- CsWCl6 [R-3]: r2SCAN+U+rVV10 shifted to the HSE06 gap refractive index for 589 nm light polarised normal to the c axis 2.37, n (E ∥ c, λ = 589 nm) 2.48
- monoclinic rubidium iron niobium sulfide RbFeNbS3 [P21/m]: r2SCAN shifted to the HSE06 gap index of refraction for b-polarized light (589 nm) 2.88, refractive index for 589 nm light polarised at an angle of 20° to the a-axis 2.79, n at 589 nm along the indicatrix axis 47° from the crystallographic c axis 2.96
- rhombohedral HfGe(BO3)2 [R-3]: r2SCAN shifted to the HSE06 gap refractive index for 589 nm light polarised normal to the c axis 2.06, n (E ∥ c, λ = 589 nm) 1.99
- monoclinic silver copper chloride Ag2Cu2Cl5 [P21/m]: r2SCAN+rVV10 shifted to the HSE06 gap n at 589 nm along the indicatrix axis 13° from the crystallographic c axis 1.88, refractive index for 589 nm light polarised at an angle of 17° to the a-axis 2.34, real part of the refractive index at 589 nm with the electric field 14° off the b axis 3.11
- Ba2CrO5 [C2/m]: r2SCAN shifted to the HSE06 gap refractive index for 589 nm light polarised at an angle of 7° to the a-axis 2.12, index of refraction for b-polarized light (589 nm) 2.18, n (λ = 589 nm, E nearly ⊥ ab) 2.23
- monoclinic holmium erbium actinium oxide HoErAc2O6 [P21/c]: r2SCAN shifted to the HSE06 gap RI (λ = 589 nm, ⊥ ab plane) 2.00, index of refraction for b-polarized light (589 nm) 2.02, RI at 589 nm (along a) 2.03
- rhombohedral barium cerium titanium sulfide Ba3CeTiS6 [R-3c]: r2SCAN+rVV10 shifted to the HSE06 gap refractive index for 589 nm light polarised normal to the c axis 2.69, n (E ∥ c, λ = 589 nm) 2.96
- Cs3US4 [Cmmm]: r2SCAN+rVV10 shifted to the HSE06 gap RI at 589 nm (along a) 2.07, index of refraction for b-polarized light (589 nm) 2.32, n (E ∥ c, λ = 589 nm) 2.23
- Sr2LaBiO6 [P21/c]: r2SCAN shifted to the HSE06 gap n (λ = 589 nm, E nearly ⊥ ab) 2.03, refractive index for 589 nm light polarised at an angle of 5° to the a-axis 2.05, index of refraction for b-polarized light (589 nm) 2.05
- Sr6P2NBr3 [C2/m]: r2SCAN+rVV10 shifted to the HSE06 gap RI (λ = 589 nm, ⊥ ab plane) 2.38, index of refraction for b-polarized light (589 nm) 2.45, RI at 589 nm (along a) 2.45
- HgInUBr6 [P-31c]: r2SCAN+U shifted to the HSE06 gap refractive index for 589 nm light polarised normal to the c axis 1.76, n (E ∥ c, λ = 589 nm) 1.96
- RbAgFeBr5 [C2/c]: r2SCAN+U+rVV10 shifted to the HSE06 gap n (E ∥ c, λ = 589 nm) 1.80, refractive index for 589 nm light polarised at an angle of 25° to the a-axis 1.98, real part of the refractive index at 589 nm with the electric field 13° off the b axis 2.18
- monoclinic copper indium titanium selenide Cu3InTiSe4 [P21/m]: r2SCAN shifted to the HSE06 gap n (λ = 589 nm, E nearly ⊥ ab) 3.35, index of refraction for b-polarized light (589 nm) 3.38, refractive index for 589 nm light polarised at an angle of 3° to the a-axis 3.73
- C7H14Br2O3 [Pmn21]: r2SCAN+rVV10 shifted to the HSE06 gap RI at 589 nm (along a) 1.70, index of refraction for b-polarized light (589 nm) 1.57, n (E ∥ c, λ = 589 nm) 1.61
- orthorhombic CsBBr3 [Pnnm]: r2SCAN+rVV10 shifted to the HSE06 gap RI at 589 nm (along a) 1.81, index of refraction for b-polarized light (589 nm) 1.85, n (E ∥ c, λ = 589 nm) 1.88
- monoclinic VH2P3O10 [P21/c]: r2SCAN+U shifted to the HSE06 gap n at 589 nm along the indicatrix axis 22° from the crystallographic c axis 1.59, index of refraction for b-polarized light (589 nm) 1.62, refractive index for 589 nm light polarised at an angle of 45° to the a-axis 1.63
- rhombohedral strontium bismuth oxide SrBiO3 [R-3]: r2SCAN shifted to the HSE06 gap refractive index for 589 nm light polarised normal to the c axis 4.69, n (E ∥ c, λ = 589 nm) 3.39
- orthorhombic strontium rhodium tantalum oxide Sr4RhTaO8 [Cmmm]: r2SCAN shifted to the HSE06 gap RI at 589 nm (along a) 2.09, index of refraction for b-polarized light (589 nm) 2.08, n (E ∥ c, λ = 589 nm) 2.09
- orthorhombic K2Mn(SO4)F3 [Pbcn]: r2SCAN+U shifted to the HSE06 gap RI at 589 nm (along a) 1.57, index of refraction for b-polarized light (589 nm) 1.58, n (E ∥ c, λ = 589 nm) 1.53
- orthorhombic Rb5O2Br [Cmcm]: r2SCAN+rVV10 shifted to the HSE06 gap RI at 589 nm (along a) 1.76, index of refraction for b-polarized light (589 nm) 2.18, n (E ∥ c, λ = 589 nm) 1.93
- triclinic promethium silver oxide Pm3AgO6 [P-1]: r2SCAN shifted to the HSE06 gap refractive index for 589 nm light polarised at an angle of 40° to the a-axis 2.04, n at 589 nm along the indicatrix axis 33° from the crystallographic c axis 2.47, real part of the refractive index at 589 nm with the electric field 21° off the b axis 2.62
- CuSn2TeS3 [R-3m]: r2SCAN+rVV10 shifted to the HSE06 gap refractive index for 589 nm light polarised normal to the c axis 3.35, n (E ∥ c, λ = 589 nm) 3.50
- orthorhombic gallium telluride Ga2Te5 [Cmc21]: r2SCAN+rVV10 shifted to the HSE06 gap RI at 589 nm (along a) 5.03, index of refraction for b-polarized light (589 nm) 3.63, n (E ∥ c, λ = 589 nm) 4.91
- triclinic BiNiO(AsO4) [P-1]: r2SCAN+U shifted to the HSE06 gap n (λ = 589 nm, E nearly ⊥ ab) 2.07, real part of the refractive index at 589 nm with the electric field 38° off the b axis 2.10, refractive index for 589 nm light polarised at an angle of 43° to the a-axis 2.14